Calculated properties

LDA predicts that Mn2Ag3Ni3 (P-4m2) has a net spin moment of 1.1 μ_B/atom.
LDA predicts that Fe₆PtNi (P4/mmm) (-0.75% biaxial strain in the (110) plane) has a net spin moment of 2.1 μ_B/atom.
AM05 gives Mn2PtPd3Ni6 (Pmm2) a net spin moment of 1.0 μ_B/atom.
PBEsol gives Sr2CoVO6 (P4/mmm) a net spin moment of 0.2 μ_B/atom.
PBE predicts that Sr₃CuFe₂O₆ (P4/mmm) has a net spin moment of 0.6 μ_B/atom.
r2SCAN gives VSn3S7Se (P3m1) (+2% biaxial strain in the (0001) plane) a net spin moment of 0.1 μ_B/atom.
r2SCAN predicts that a 2D sheet of Ge₂CrWTe₆ has a net spin moment of 0.6 μ_B/atom.
PW91 predicts that MoMn (Cmmm) has a net spin moment of 0.7 μ_B/atom.
RPBE predicts that CrTaNbC3 (Amm2) (spins ferromagnetic) has a net spin moment of 0.4 μ_B/atom.
r2SCAN predicts that FeCoB₂ (Amm2) (+4.5% shear strain between [001] and [100]) has a net spin moment of 0.3 μ_B/atom.
PBEsol gives LiMnSeTe (Cm) (+3% uniaxial strain along [100], other dimensions held) a net spin moment of 0.0 μ_B/atom.
revPBE gives rutile FeF2 (P42/mnm) a net spin moment of 0.0 μ_B/atom. As measured, FeF2 (amorphous) has a saturation moment per atom of 1.3 μB (film, approximate; saturated at high field, below 21 K, magnetization).
r2SCAN gives NbMn₂Al (Fm3̄m) a net spin moment of 1.1 μ_B/atom.
PBE predicts that Ni6InPb (Pmm2) has a net spin moment of 0.0 μ_B/atom.
HSE03 gives strontium iron niobate (P4/mmm) (on the lattice of Ba2FeNbO6) a net spin moment of 0.5 μ_B/atom.
LAK predicts that FePtPdNi (Pmmm) has a net spin moment of 1.3 μ_B/atom.
AM05 predicts that rock-salt vanadium(II) oxide (+1.5% biaxial strain in the (110) plane) has a net spin moment of 0.0 μ_B/atom.
PBEsol gives MnZrO₃ (R3̄) (+1.6% uniaxial strain along [1-100], other dimensions held) a net spin moment of 0.0 μ_B/atom.
PBE gives BaRbFe4As4 (Cmmm) a net spin moment of 0.2 μ_B/atom.
HSE06 gives KNaFeF₄ (Fmm2) a net spin moment of 0.0 μ_B/atom.
PBE predicts that RbKMnF₄ (I4mm) (-1.5% biaxial strain in the (100) plane) has a net spin moment of 0.7 μ_B/atom.
PBE predicts that BiVAs₂Cl₂ (Pm) has a net spin moment of 0.3 μ_B/atom.
LDA predicts that a 2D sheet of Zr₂VS₄Se₂ has a net spin moment of 0.1 μ_B/atom.
LDA gives VSnSe2S2 (P3m1) (-4.5% uniaxial strain along [1-100], other dimensions held) a net spin moment of 0.2 μ_B/atom.